According to r2SCAN+rVV10, rhombohedral KTl2HoCl6 (R-3) has an electrons per atom (filled shells, K 3p) of 6.0, a band centre from the valence band top (filled shells, K 3p) of -11.35 eV, an electrons per atom (filled shells, Tl 6s) of 2.0, a band centre from the valence band top (filled shells, Tl 6s) of -2.70 eV, an electrons per atom (filled shells, Tl 6p) of 0.7 and an electrons per atom (filled shells, Ho 5d) of 1.7.
According to r2SCAN+U, orthorhombic RbVOF3 (Pbam) has an electrons per atom (filled shells, Rb 4p) of 6.0, a band centre from the valence band top (filled shells, Rb 4p) of -9.47 eV, an electrons per atom (filled shells, V 3d) of 2.9, a band centre from the valence band top (filled shells, V 3d) of -3.23 eV, an electrons per atom (filled shells, O 2p) of 4.6 and a band centre from the valence band top (filled shells, O 2p) of -3.04 eV.
At the DFT (r2SCAN) level, monoclinic Ba8Sn2Bi (C2/m) shows an electrons per atom (filled shells, Ba 5p) of 6.0, a band centre from the Fermi level (filled shells, Ba 5p) of -14.58 eV, an electrons per atom (filled shells, Sn 5s) of 1.8, a band centre from the Fermi level (filled shells, Sn 5s) of -6.57 eV, an electrons per atom (filled shells, Sn 5p) of 4.4 and a band centre from the Fermi level (filled shells, Sn 5p) of -1.21 eV.
At the r2SCAN+rVV10 level, triclinic C11H12N2OS (P-1) shows an electrons per atom (filled shells, N 2p) of 3.7, a band centre from the valence band top (filled shells, N 2p) of -5.04 eV, an electrons per atom (filled shells, S 3p) of 3.8 and a band centre from the valence band top (filled shells, S 3p) of -3.31 eV.
At the r2SCAN+rVV10 level, triclinic C8H12IN3 (P-1) shows an electrons per atom (filled shells, I 5p) of 5.8 and a band centre from the valence band top (filled shells, I 5p) of -0.20 eV.
According to r2SCAN+U+rVV10, monoclinic KMo2O2Cl6 (C2/m) has an electrons per atom (filled shells, Cl 3p) of 5.4 and a band centre from the Fermi level (filled shells, Cl 3p) of -2.83 eV.
According to r2SCAN+rVV10, orthorhombic BaSr2Au (Cmcm) has an electrons per atom (filled shells, Ba 5p) of 6.0, a band centre from the Fermi level (filled shells, Ba 5p) of -14.52 eV, an electrons per atom (filled shells, Au 5d) of 9.8 and a band centre from the Fermi level (filled shells, Au 5d) of -4.75 eV.
According to DFT (r2SCAN), Sr9Pb3N2 (P-3m1) has an electrons per atom (filled shells, Pb 6s) of 1.8, a band centre from the Fermi level (filled shells, Pb 6s) of -7.60 eV, an electrons per atom (filled shells, Pb 6p) of 4.3, a band centre from the Fermi level (filled shells, Pb 6p) of -0.70 eV, an electrons per atom (filled shells, N 2p) of 4.9 and a band centre from the Fermi level (filled shells, N 2p) of -1.61 eV.
At the DFT (r2SCAN) level, CeCuNpS4 (P21/m) shows an electrons per atom (filled shells, Ce 5d) of 1.7, an electrons per atom (filled shells, Ce 4f) of 1.2, a band centre from the Fermi level (filled shells, Ce 4f) of -0.28 eV, an electrons per atom (filled shells, Cu 3d) of 9.6, a band centre from the Fermi level (filled shells, Cu 3d) of -3.05 eV and an electrons per atom (filled shells, Np 6d) of 2.0.
According to DFT (r2SCAN), tetragonal CuAgIn4 (I4/mcm) has an electrons per atom (filled shells, In 5p) of 2.0 and a band centre from the Fermi level (filled shells, In 5p) of -3.50 eV.
At the r2SCAN+rVV10 level, orthorhombic Ca2Sn2S5 (Cmc2_1) shows an electrons per atom (filled shells, Sn 5s) of 1.5, a band centre from the valence band top (filled shells, Sn 5s) of -6.57 eV, an electrons per atom (filled shells, Sn 5p) of 1.9, an electrons per atom (filled shells, S 3p) of 4.9 and a band centre from the valence band top (filled shells, S 3p) of -2.43 eV.
At the r2SCAN+rVV10 level, rhombohedral BaMo6Te8 (R-3) shows an electrons per atom (filled shells, Ba 5p) of 6.0, a band centre from the Fermi level (filled shells, Ba 5p) of -14.00 eV, an electrons per atom (filled shells, Mo 4d) of 5.3, a band centre from the Fermi level (filled shells, Mo 4d) of -2.48 eV, an electrons per atom (filled shells, Te 5s) of 1.8 and a band centre from the Fermi level (filled shells, Te 5s) of -11.52 eV.
At the DFT (r2SCAN) level, tetragonal TiTa2Ir9 (P4/mmm) shows an electrons per atom (filled shells, Ti 3d) of 2.8, a band centre from the Fermi level (filled shells, Ti 3d) of -2.69 eV, an electrons per atom (filled shells, Ta 5d) of 3.9, a band centre from the Fermi level (filled shells, Ta 5d) of -3.79 eV, an electrons per atom (filled shells, Ir 5d) of 7.9 and a band centre from the Fermi level (filled shells, Ir 5d) of -3.49 eV.
According to DFT (r2SCAN), tetragonal TiPt5As (P4/mmm) has an electrons per atom (filled shells, As 4p) of 3.5 and a band centre from the Fermi level (filled shells, As 4p) of -5.84 eV.
According to DFT (r2SCAN), ThV4O12 (I41/acd) has an electrons per atom (filled shells, Th 6d) of 1.2, a band centre from the valence band top (filled shells, Th 6d) of -2.97 eV, an electrons per atom (filled shells, Th 5f) of 0.5, a band centre from the valence band top (filled shells, Th 5f) of -1.85 eV, an electrons per atom (filled shells, V 3d) of 2.9 and a band centre from the valence band top (filled shells, V 3d) of -3.02 eV.
At the DFT (r2SCAN) level, cubic Sc2CoCu (Fm-3m) shows an electrons per atom (filled shells, Sc 3d) of 2.0, a band centre from the Fermi level (filled shells, Sc 3d) of -1.86 eV, an electrons per atom (filled shells, Co 3d) of 7.9, a band centre from the Fermi level (filled shells, Co 3d) of -1.94 eV, an electrons per atom (filled shells, Cu 3d) of 9.7 and a band centre from the Fermi level (filled shells, Cu 3d) of -3.46 eV.